Simulation summary

| Compound | Symmetry | Case | Theory | Remark | Result |
|---|---|---|---|---|---|
| SnGeTe2 | R-3m | +1.6% biaxial strain parallel to (0001), zero out-of-plane strain | r²SCAN | - | mean distance to the nearest neighbour 3.085 Å; shortest distance from Ge to its first shell of neighbours 3.051 Å; longest distance from Ge to its first shell of neighbours 3.051 Å |
| Nb2Se3S | - | free-standing 2D crystal | PBE | - | mean distance to the nearest neighbour 2.538 Å; height between the outermost atoms 3.418 Å; lattice constant a 3.439 Å; lattice constant b 5.970 Å; mean distance from the Nb site to its 6 nearest neighbours 2.583 Å |
| Ga2TeSe | R3m | - | PBE+D3(BJ) | - | mean distance to the nearest neighbour 2.512 Å; lattice constant a 3.936 Å; lattice constant c 24.16 Å; mean distance from the Ga site to its 4 nearest neighbours 2.548 Å |
| NiCoGeSi | Pmc21 | under +3.6% shear between [001] and [100] | LDA | - | mean distance to the nearest neighbour 2.256 Å; shortest distance from Ni to its first shell of neighbours 2.292 Å; longest distance from Ni to its first shell of neighbours 2.744 Å |
| hexagonal tantalum diboride | - | under +3.38% shear between [11-20] and [1-100] | PBE | - | mean distance to the nearest neighbour 1.983 Å; shortest distance from Ta to its first shell of neighbours 2.426 Å; longest distance from Ta to its first shell of neighbours 2.461 Å |
| Ge2Sc2Te5 | P-3m1 | fixed Ge2Au2Te5 cell | PBEsol | - | mean distance to the nearest neighbour 2.820 Å; mean distance from the Sc site to its 6 nearest neighbours 2.855 Å |
| Sr3Fe2O5Cl2 | I4/mmm | on the lattice of Sr3Fe2O5Br2 | PBE+D3(BJ) | - | mean distance to the nearest neighbour 2.301 Å; mean distance from the Cl site to its 18 nearest neighbours 3.587 Å |
| ScB3N4 | Pmm2 | fixed AlB3N4 cell | PBE+D3(BJ) | - | mean distance to the nearest neighbour 1.489 Å; mean distance from the Sc site to its 3 nearest neighbours 1.758 Å |
| Nb2TaK3O9 | P4mm | under +3% shear between [110] and [001] | PBEsol | doubtful: the cells may differ in a second way, such as a distortion that only some of them made, so their differences needn't come from the stated change | mean distance to the nearest neighbour 2.087 Å; shortest distance from O to its first shell of neighbours 1.896 Å; longest distance from O to its first shell of neighbours 2.135 Å |
| HfSSe | - | free-standing 2D crystal | LDA | - | mean distance to the nearest neighbour 2.550 Å; height between the outermost atoms 3.185 Å; lattice constant a 3.638 Å; lattice constant b 6.282 Å; mean distance from the Hf site to its 6 nearest neighbours 2.579 Å |
| 2H-carborundum | P63mc | uniaxial ε_[0001] = +1%, ε⊥ = 0 | PBE | - | mean distance to the nearest neighbour 1.897 Å; shortest distance from C to its first shell of neighbours 1.897 Å; longest distance from C to its first shell of neighbours 1.921 Å |
| ZnAg2SiH8 | P3m1 | fixed Ag2ZnGeH8 cell | r²SCAN | - | mean distance to the nearest neighbour 1.603 Å; mean distance from the Si site to its 4 nearest neighbours 1.496 Å |
| InMgP2C2 | Pmm2 | fixed MgInB2C2 cell | PBEsol | - | mean distance to the nearest neighbour 1.882 Å; mean distance from the P site to its 3 nearest neighbours 1.794 Å |
| Pt2Mo | Immm | under +1.5% shear between [001] and [010] | PBEsol | - | mean distance to the nearest neighbour 2.713 Å; shortest distance from Mo to its first shell of neighbours 2.737 Å; longest distance from Mo to its first shell of neighbours 2.781 Å |
| barium ferroniobate (Ba2FeNbO6) | P4/mmm | +1.5% biaxial strain parallel to (001), zero out-of-plane strain | PBEsol | - | mean distance to the nearest neighbour 2.156 Å; shortest distance from O to its first shell of neighbours 1.958 Å; longest distance from O to its first shell of neighbours 2.173 Å |
| AsVSe4 | P-6m2 | on the lattice of SbVSe4 | PBE+D3(BJ) | - | mean distance to the nearest neighbour 2.609 Å; mean distance from the As site to its 6 nearest neighbours 2.682 Å |
| gallium monoselenide (GaSe) | - | free-standing 2D crystal, uniaxial strain εxx = +1.6%, x ∥ shortest lattice vector | PBEsol | - | mean distance to the nearest neighbour 2.455 Å; height between the outermost atoms 4.790 Å; shortest distance from Se to its first shell of neighbours 2.468 Å; longest distance from Se to its first shell of neighbours 2.479 Å; transverse strain in the plane -0.403 % |
| MoRe2O9 | Cmmm | fixed W2MoO9 cell | PBE | - | mean distance to the nearest neighbour 1.905 Å; mean distance from the Re site to its 6 nearest neighbours 1.909 Å |
| GaLiSSe | - | free-standing 2D crystal, fixed InGaSSe cell | PBE | - | mean distance to the nearest neighbour 2.461 Å; height between the outermost atoms 4.158 Å; mean distance from the Li site to its 4 nearest neighbours 2.553 Å |
| Sn2CuAg5 | Pmm2 | uniaxial ε_[100] = +2.4%, ε⊥ = 0 | PBE | - | mean distance to the nearest neighbour 2.929 Å; shortest distance from Sn to its first shell of neighbours 2.947 Å; longest distance from Sn to its first shell of neighbours 3.073 Å |
| PbSb2Te4 | - | free-standing 2D crystal | r²SCAN | - | mean distance to the nearest neighbour 3.094 Å; height between the outermost atoms 11.21 Å; lattice constant a 4.374 Å; mean distance from the Sb site to its 6 nearest neighbours 3.104 Å |
| lanthanum stannate pyrochlore | - | fixed La2Pt2O7 cell | PBEsol | - | mean distance to the nearest neighbour 2.108 Å; mean distance from the Sn site to its 6 nearest neighbours 2.047 Å |
| Sn4S3Se3Te2 | Pm | fixed Pt4S3Se3Te2 cell | PBE+D3(BJ) | - | mean distance to the nearest neighbour 2.608 Å; mean distance from the Sn site to its 6 nearest neighbours 2.659 Å |
| Al2AsSb | R3m | +1.5% shear strain between [1-100] and [0001] | LDA | - | mean distance to the nearest neighbour 2.501 Å; shortest distance from Al to its first shell of neighbours 2.450 Å; longest distance from Al to its first shell of neighbours 2.645 Å |
| SnSiO4 | P2 | +2% biaxial strain parallel to (001), zero out-of-plane strain | PBE | - | mean distance to the nearest neighbour 1.725 Å; shortest distance from Si to its first shell of neighbours 1.625 Å; longest distance from Si to its first shell of neighbours 1.653 Å |
| CuCa2AsO4 | P4/mmm | fixed Ca2CuSbO4 cell | PBE | - | mean distance to the nearest neighbour 2.205 Å; mean distance from the As site to its 4 nearest neighbours 2.083 Å |
| TlSe-type thallium indium sulfide | - | under +4.5% shear between [001] and [100] | r²SCAN | - | mean distance to the nearest neighbour 2.693 Å; shortest distance from S to its first shell of neighbours 2.494 Å; longest distance from S to its first shell of neighbours 2.504 Å |
| AlAgAu4La2 | R-3m | fixed La2Au4AgPb cell | PBE | - | mean distance to the nearest neighbour 3.045 Å; mean distance from the Al site to its 14 nearest neighbours 3.325 Å |
| Ga3AlN4 | R-3m | +1.5% biaxial strain in the (0001) plane, other dimensions held | PBE | - | mean distance to the nearest neighbour 2.123 Å; shortest distance from Al to its first shell of neighbours 2.092 Å; longest distance from Al to its first shell of neighbours 2.092 Å |
| Hg3SeTe2 | P3m1 | on the lattice of Cd3SeTe2 | PBE | - | mean distance to the nearest neighbour 2.775 Å; mean distance from the Hg site to its 4 nearest neighbours 2.807 Å |
| Al4Cu11Ag | P-4m2 | +1.5% biaxial strain parallel to (001), zero out-of-plane strain | PBE | - | mean distance to the nearest neighbour 2.640 Å; shortest distance from Cu to its first shell of neighbours 2.634 Å; longest distance from Cu to its first shell of neighbours 2.779 Å |
| InGaPSb | P3m1 | +4.5% shear strain between [1-100] and [11-20] | PBEsol | - | mean distance to the nearest neighbour 2.537 Å; shortest distance from Ga to its first shell of neighbours 2.476 Å; longest distance from Ga to its first shell of neighbours 2.658 Å |